Calculated properties

erbium stannate pyrochlore, O-site N (N(O)) (next to 4 Er), 1 out of 28
functional: MACE-MPA-0 (machine-learned potential)
substitutional energy: 4.71 eV

(100) PdAg5 surface (space group Cmmm, No. 65), 4.0-Å-thick slab
functional: vdW-DF2
work function: 4.99 eV